Compound & Space group & System & Functional & E$_{strain}$ [meV/atom] & Uniaxial stress (tension positive) [GPa] \\
\hline
RbNaCO$_{3}$ & P3m1, #156 & uniaxial strain ε = -1.5% along [0001] & DFT (PBEsol) & 0.409 & -0.459 \\